DFT results

formula	case	theory	remark	result
InGaZnO₄ (amorphous)	In atom (neighbours O at 2.16, 2.17, 2.19, 2.20, 2.29 and 2.33 Å; nearest metal Zn at 3.04 Å; 5.35 Å from the defect) at an O vacancy (charge +1; the missing O was bonded to 2 In and 1 Zn; nearest metals In at 1.9 Å, In at 1.9 Å, Zn at 2.9 Å, Zn at 3.4 Å and Ga at 3.6 Å)	HSE06 on r2SCAN geometries	a learned potential made the glass; this form is never the stable one in HSE06	net s spin on the atom (in its PAW sphere) 0.001 electrons; net p spin on the atom (in its PAW sphere) 0.000 electrons; net d spin on the atom (in its PAW sphere) 0.000 electrons
methyl-functionalized amorphous SiO₂ (model of SiOCH) with 2.8 Si-CH₃/nm² and 1.4 OH/nm²	TiBr4 adsorbed, 1.45 nm² cell	r2SCAN+rVV10	one patch of a glass that a learned potential made; the slab may have a lower form	change in the cell's dipole moment on adsorption (positive if its positive end points outward) -0.33 e Å; zero-point correction to the adsorption energy 0.03 eV; harmonic entropy of adsorption (250 °C, 1 bar) -184 J/(mol K)